amorphous In-Ga-Zn oxide (In:Ga:Zn = 2:1:3), O atom (bonded to 2 In and 2 Zn; to 1 In and 3 Zn without the defect; 2.90 Å from the defect) at interstitial H (charge -1; as H on metal; nearest metals Zn at 1.5 Å, Zn at 1.8 Å, Zn at 1.9 Å, Zn at 2.9 Å and Zn at 3.4 Å) / DFT (r2SCAN) (remark: not checked against measurements; a learned potential made the glass; usually not the lowest form at this charge; includes a lasting rearrangement of the glass; without the cell's charged background, about 0.2 eV higher per unit of positive charge; with the core hole its sign may differ) / initial-state oxygen 1s core-electron binding energy minus its mean value in the film without defects -0.19 eV / change in the atom's initial-state O 1s binding energy on introducing the defect 0.21 eV
hydroxylated α-Al2O3(0001), with 15.3 bridging OH per nm², O atom (in C6H14AlO2; bonded to C and Al; accepting an H bond from O; one of 2 alike) of the adsorbed product of the step O-H* + Al(OiPr)3 → O-Al(OiPr)2* + iPrOH, coverage 0.73 per nm² / HSE06 ΔSCF on r2SCAN+rVV10 geometries (remark: not checked against measurements; the product may have lower forms) / core-level O 1s binding-energy shift (relative to O bonded to C and Al in gaseous Al(OiPr)3) -2.21 eV
bare Cu(110), ordered monolayer of the carboxylic acid C7H6O2 (R-COOH → RCOO* + ½ H2, R = phenyl), 3.72 molecules per nm², 1 per cell / rev-vdW-DF2 (remark: this kind of calculation missed its lab check; such tilts were far too large) / angle between the chain axis and the surface normal 24 deg
amorphous Ga-Zn mixed oxide with a molar Ga-to-Zn ratio of 1:1, O atom (bonded to 2 Ga and 2 Zn; 3.56 Å from the defect) at an O vacancy holding two H (charge +2; as one H on metal and a hydroxyl; the missing O was bonded to 2 Ga and 1 Zn; nearest metals Ga at 1.7 Å, Ga at 1.9 Å, Zn at 2.3 Å, Zn at 2.7 Å and Ga at 3.4 Å) / LAK on r2SCAN geometries (remark: such values missed their lab check; a learned potential made the glass) / ¹⁷O quadrupolar coupling constant C_Q 1.92 MHz
face-centered cubic Au, migration of the Mg_Au–V_Au pair, path: the lowest for long-range travel / DFT (PBEsol) (remark: a rival form or path lies close; this method missed its lab check) / ΔV_m (> 0 if the migration barrier rises under compression) 3.3 Å^3 / minimum ∂E_m/∂ε_biax over orientations, (111) plane, tensile strain positive -28 meV/% / rate of change of the diffusion barrier with equibiaxial tensile strain in the (111) plane, highest value over orientations -17 meV/% / min. dE_m/dε over orientations (uniaxial stress ∥ [100], tensile ε > 0) -59 meV/% / largest (most positive) strain coefficient of the migration energy among orientations, under uniaxial tension along [100] 29 meV/%
fluorine-terminated m-HfO2(-111) with a F surface density of 18.3 nm⁻², ligand transfer F* + TiCl4 → Cl* + TiFCl3, which hands Cl to a top Hf atom (originally bonded to 5 F and 3 O; already with 2 Cl in place of as many F; already 2.8 Å from its original site), 1.31 nm² surface cell / HSE06-D3(BJ)//r2SCAN+rVV10 (remark: r2SCAN+rVV10 missed its lab check on barriers; a higher saddle may lie on the way; a lower path may exist; the barrier may be largely the molecule's release from another site; the starting surface has a lower form; the surface is metastable, as it has a lower form) / transition-state energy relative to the separated reactants 0.36 eV / barrier for the reverse step, starting from an intermediate 0.06 eV
reaction Hf(N(CH3)2)4(g) + SiH3CH3(g) → HfSi(s) + 4 CH3NCH2(g) + 3 H2(g) + CH4(g) / r2SCAN+rVV10//rev-vdW-DF2 (remark: this method missed its lab check, putting depositions too far uphill) / reaction energy from total electronic energies 5.15 eV / Δ_rG at 200 °C, p_i = 1 bar for every gas 0.74 eV / Δ_rG at 300 °C, p_i = 1 bar for every gas -0.05 eV / Δ_rG at 400 °C, p_i = 1 bar for every gas -0.83 eV
a-InGaZnO4 (cooled at 3 K/ps) with interstitial H, 168-atom model no. 2, E_F = E_CBM, chemical potential from ½H2 / DFT (r2SCAN) (remark: a learned potential made the glass; the activation energy is too high, to judge by measurements) / ΔE_f(min) + ΔE_m(long-range) for charge state +1 0.09 eV